Computed values

GeSe (amorphous), reaction Ge-Ge + HF → Ge-F + H-Ge of one molecule with one Ge-Ge bond, encounter complex, one 2.5 Å Ge–Ge bond taken as typical, attacked Ge bonded to 2 Se and 2 Ge, leaving Ge to 2 Se and 2 Ge angled at 92°, 99°, 144° from the bond | r²SCAN+rVV10 (remark: a learned potential made the glass) | Ge–Ge distance between the attacked center and the leaving atom 2.50 angstrom | separation between the Ge under attack and the incoming molecule's F 4.49 angstrom | interatomic distance between the reacting molecule's F and the migrating H 0.97 angstrom | d(Ge_leaving–H_transferred) 4.19 angstrom